HSEsol predicts that the (010) surface of TiV6Mo5 (Cmmm) (6.5 Å film) has a work function of 4.96 eV.

HSE gives a (010)-oriented surface of orthorhombic CuPS (Pnma) (film thickness 8.8 Å) a work function of 5.20 eV.

HSEsol gives the (10-11) surface of Ru2Pt3 (R-3m) (7.0 Å film) a work function of 5.35 eV.

GGA-PBEsol predicts that a (11-20)-oriented film of La$_{4}$N$_{2}$O (≈9-Å-thick layer, indices in the ordered crystal's lattice basis) has a work function of 2.55 eV.

r²SCAN gives a (11-20)-oriented surface of rhombohedral IrCo$_{2}$Ag (R-3m) (film thickness 6.6 Å) a work function of 4.35 eV.

rev-vdW-DF2 gives a (100)-oriented surface of tetragonal PdPb$_{2}$ (I4/mcm) (film thickness 17.2 Å) a work function of 3.94 eV.

GGA-PBEsol gives a (001)-oriented surface of orthorhombic HfTa$_{5}$Mo$_{6}$ (Immm) (film thickness 13.6 Å) a work function of 4.76 eV.

GGA-PBEsol predicts that a (100)-oriented surface of tetragonal TiTa (P4/nmm) (film thickness 8.2 Å) has a work function of 3.64 eV.